Simulation summary

Q: What does HSE give for Al₁₆Ga₈In₇MoO₄₈ in No. 5?
A: The computed band gap Eg is 2.21 eV.

Task: estimate the RPA, on RPBE's structures result for the (112) surface of Sc3CoC4 in Immm.
Answer: CO adsorption energy (RPA) -1.45 eV

Q: What does r²SCAN give for Mo₅V in No. 65?
A: The cell volume per atom is 15.2 A^3/atom.

Q: What does r²SCAN give for the AlCaMg (031) surface in No. 74?
A: The surface energy per unit area is 0.86 J m⁻².

Task: estimate the r2SCAN+rVV10, against HSE06's band edges result for As on Se's site in Nd5AgSe8 in I-4 (remark: 4f levels left out).
Answer: distance of the deepest charge transition level from the closer band edge 0.76 eV, depth of the donor charge transition level from the CBM 1.37 eV and depth of the impurity acceptor level above the top of the valence band 0.76 eV

Task: estimate the derived from HSE06, and from the study of self-trapping (r2SCAN, with the carrier's self-interaction removed), with any spin-orbit correction result for AlMgO₄Sc in No. 11.
Answer: computed Eg (incl. any SOC shift) − STH level depth 3.86 eV

Q: What does GGA-PBEsol give for FeMnZr in No. 38 (remark: 29% if the elements aren't told apart)?
A: The percentage of total facet area from the dominant form in the equilibrium morphology is 19 %.

Task: estimate the GW (G₀W₀@r2SCAN) result for AuErSrTe₃ in No. 63 (start: r²SCAN) (remark: 4f levels left out).
Answer: computed band gap Eg 1.65 eV

Task: estimate the r²SCAN result for the Mo₂O₄Zn (101) surface in No. 46.
Answer: surface energy per unit area 1.48 J m⁻²

Task: estimate the r²SCAN result for Hf₄NiSi in No. 124 (remark: the magnetic order is undecided).
Answer: magnetic moment per atom 0.07 μB per atom

Q: What does r2SCAN+rVV10 give for the sillenite Bi₁₂O₂₀Ti (110) surface (remark: about 0.3 eV less on a face of like energy)?
A: The CBM depth below vacuum (semi-local functional) is 2.87 eV and the semilocal ionization energy is 5.62 eV.

Task: estimate the HSE06, as a correction to r2SCAN result for the (120) surface of Gd2WO6 in P212121.
Answer: HSE06 electron affinity 2.83 eV and ionization potential from the HSE06 hybrid functional 7.79 eV